Computed values

TiTaC2 (space group No. 141), temperature: 1600 | PET-MAD corrected by r²SCAN, by classical dynamics | mean linear thermal expansion from 300 K to 1600 K in dynamics under a potential corrected by DFT: 7.9 10⁻⁶/K
PbZrO4 (space group No. 13), temperature: 1600 | PET-MAD corrected by r²SCAN, by classical dynamics | mean linear thermal expansion from 300 K to 1600 K in dynamics under a potential corrected by DFT: 5.2 10⁻⁶/K